Simulation summary

[HSEsol] Pt3Al (Pm-3m), +2% biaxial strain in the (111) plane, other dimensions held: density of states within about 0.2 eV of the Fermi level = 0.524 states/eV per atom, mean Fermi velocity = 5.232 10⁵ m/s